Calculated properties

| compound | system | theory | remark | mean initial-state O 1s binding-energy shift (relative to the same atoms without the defect) [eV] |
|---|---|---|---|---|
| InGaZnO4 (amorphous) | 12 O atoms (those within 4 Å of the defect) at an O vacancy (charge 0; the missing O was bonded to 1 Ga and 2 Zn; nearest metals Zn at 1.6 Å, Ga at 1.7 Å, Zn at 1.8 Å, Zn at 2.7 Å and Zn at 3.3 Å) | DFT-r2SCAN | not checked against measurements; a learned potential made the glass | 0.02 |